| Formula | Symmetry | System | Method | BSE core-exciton binding energy of the first N K-edge peak [eV] | N K-edge XLD [Mb] |
|---|---|---|---|---|---|
| LiBe5NOF12 | Cm | element: N | BSE on r2SCAN | 10 | 16.63 |